compound  symmetry  system  method  remark  result
CoPtGe2  #11  Ru_Co defect, 1 in 8  r²SCAN  -  density of states within about 0.4 eV of the Fermi level 0.298 states/eV per atom
Zr3Fe2Ir  #123  Cu_Ir defect, 1 in 4  HSEsol  -  density of states within about 0.4 eV of the Fermi level 0.521 states/eV per atom; spin polarisation near the Fermi level -4.20 %; net spin moment of the cell 11.14 μB; largest spin moment on one atom 2.744 μB
Sc3SiC  #221  -  MGGAC  -  density of states within about 0.4 eV of the Fermi level 0.423 states/eV per atom
ZrTa5Mo6  #12  Vac_Ta (q = 0) defect (site 3 of 3), 24-atom cell  HSE  -  density of states within about 0.4 eV of the Fermi level 0.812 states/eV per atom
Ag7Sn  #225  -  PBEsol+D3(BJ)  doubtful  density of states within about 0.4 eV of the Fermi level 0.300 states/eV per atom
Cu7P  Fm-3m  -  LDA  -  density of states within about 0.4 eV of the Fermi level 0.271 states/eV per atom
β-Nb2C  -  Pb_Nb defect, 1 in 18  GGA-PBEsol  -  density of states within about 0.4 eV of the Fermi level 0.483 states/eV per atom
Zr4Co7Ge3Si3  #160  -  HSE  -  density of states within about 0.4 eV of the Fermi level 0.436 states/eV per atom
LaYCu4Si4  Cmmm  -  vdW-DF3-opt2  -  density of states within about 0.4 eV of the Fermi level 0.249 states/eV per atom
HfZr3CN3  P4mm  neutral Zr-on-Hf antisite, 32-atom cell  r²SCAN+SOC  -  density of states within about 0.4 eV of the Fermi level 0.283 states/eV per atom
WGe2  #139  Pd_W defect, 1 in 9  revTPSS  -  density of states within about 0.4 eV of the Fermi level 0.257 states/eV per atom
Ir4Cu3Ni  Fmm2  -  LDA  -  density of states within about 0.4 eV of the Fermi level 1.023 states/eV per atom
SrPtPd2As  #12  Y_Sr defect, 1 in 6  r²SCAN  -  density of states within about 0.4 eV of the Fermi level 0.432 states/eV per atom
La2Cu3Ga  #69  Pd_Cu defect (site 2 of 2), 16.7% Pd  r²SCAN+D3(BJ)-ATM  -  density of states within about 0.4 eV of the Fermi level 0.728 states/eV per atom
Fe2O3  #167  Sb_Fe defect, 1 in 16  r²SCAN  doubtful  density of states within about 0.4 eV of the Fermi level 0.325 states/eV per atom; spin polarisation near the Fermi level -97.22 %; net spin moment of the cell 73 μB; largest spin moment on one atom 4.039 μB
In3AsSb2  P1  -  r²SCAN  -  density of states within about 0.4 eV of the Fermi level 0.348 states/eV per atom
CrRhPt14  #123  Vac_Pt (q = 0) defect (site 1 of 5), 32-atom cell  r²SCAN  doubtful: the cells may be in different spin or electronic states, so their differences needn't come from the stated change  density of states within about 0.4 eV of the Fermi level 1.315 states/eV per atom; spin polarisation near the Fermi level 12.93 %; net spin moment of the cell 6.552 μB; largest spin moment on one atom 3.063 μB
Sc3S4  I4/mmm  -  TM  -  density of states within about 0.4 eV of the Fermi level 0.306 states/eV per atom
SrCaIrAuIn4  #1  -  HISS  -  density of states within about 0.4 eV of the Fermi level 0.359 states/eV per atom
CuNb2Se6  -  Sb_Se defect (site 2 of 3) in a sheet, 1 in 18  r²SCAN+rVV10  -  density of states within about 0.4 eV of the Fermi level 0.380 states/eV per atom
CaY2In9  #123  -  LDA  -  density of states within about 0.4 eV of the Fermi level 0.478 states/eV per atom
In2BiSb3  #187  -  GGA-PBEsol  -  density of states within about 0.4 eV of the Fermi level 0.527 states/eV per atom
Cu3TaNbO8  #1  -  GGA-PBEsol  not the ground state; doubtful: two programs disagree under PBEsol  density of states within about 0.4 eV of the Fermi level 0.284 states/eV per atom
Ti5RuFe4  #123  -  MS-B86bl  -  density of states within about 0.4 eV of the Fermi level 0.294 states/eV per atom